r2SCAN+rVV10 run on AgHg2GaTe4 (I-42m) finished: me* = 0.03 m₀
r2SCAN+rVV10 run on Li4GaBr5 (No. 156) finished: ΔE(VB1–VB2) = 0.59 eV
DFT (r2SCAN) run on Mg3Pd12Au (P4/mmm) finished: mean ε2 over 800–2500 nm (interband only, no Drude term) = 42
DFT (r2SCAN) run on TaV2Ge6 (No. 21) finished: magnitude of ms(V) with SOC = 0.41 μB, total ms (with SOC) = 0.79 μB per formula unit